DFT results

monoclinic Pt5Se4 (P21/c, monoclinic) by r2SCAN => total magnetic moment per atom 0.00 μB per atom
triclinic ordered Ga0.5Al1.5Se3 (P1, triclinic) by r2SCAN => total magnetic moment per atom 0.00 μB per atom
TlScSe2 (P63/mmc) by r²SCAN+rVV10 => total magnetic moment per atom 0.00 μB per atom
tetragonal CsKAs (P4/mbm, tetragonal) by r²SCAN+rVV10 => total magnetic moment per atom 0.00 μB per atom
trigonal Ca2Y3Se4I2 (P-3m1, trigonal) by r²SCAN+rVV10 => total magnetic moment per atom 0.00 μB per atom
monoclinic SnMoO4 (P21/c, monoclinic) by r2SCAN => total magnetic moment per atom 0.00 μB per atom
orthorhombic SrYbHf2O6 (Pmn21, orthorhombic) by r2SCAN => total magnetic moment per atom 0.00 μB per atom
hexagonal Y2Tc3Rh (P63/mmc, hexagonal) by PBEsol => total magnetic moment per atom 0.00 μB per atom
Ta2ReB2 (P4/mbm) by r2SCAN => total magnetic moment per atom 0.00 μB per atom
hexagonal NaTi2Cl9 (P63/m, hexagonal) by r²SCAN+U+rVV10 => total magnetic moment per atom 0.00 μB per atom
monoclinic K12Pr10Se3S20 (P2, monoclinic) by r²SCAN+rVV10 (remark: 4f moments left out) => total magnetic moment per atom 0.00 μB per atom
rhombohedral CoNi3Si8 (R-3m, rhombohedral) by r2SCAN => total magnetic moment per atom 0.00 μB per atom
monoclinic CsHf2Zr4As4Te4 (P2/m, monoclinic) by r2SCAN => total magnetic moment per atom 0.00 μB per atom
monoclinic Mo3O6F2 (P2/m, monoclinic) by r2SCAN => total magnetic moment per atom 0.07 μB per atom
cubic LiScNiSi (F-43m, cubic) by r2SCAN => total magnetic moment per atom 0.00 μB per atom
GeNbSbO6 (P3) by r²SCAN+rVV10 => total magnetic moment per atom 0.00 μB per atom